We ran PBE0 on orthorhombic BaAg2SnS4 [I222] and found that its heat of formation is -0.91 eV/atom. When tetragonal diplatinum silicide is calculated with r2SCAN+D4, the heat of formation is -0.77 eV/atom. Experimentally, it has a formation enthalpy of -213 kJ/mol, or -0.737 eV/atom (298 K). We ran vdW-DF-cx on cubic sodium oxide [Fm-3m] and found that its heat of formation is -1.25 eV/atom. In the lab, Na2O (Fm-3m) shows a formation enthalpy of -99.4 kcal/mol (anti-fluorite, 298 K). We ran r2SCAN+rVV10 on orthorhombic chromium(II) orthosilicate [Fddd] and found that its heat of formation is -2.38 eV/atom.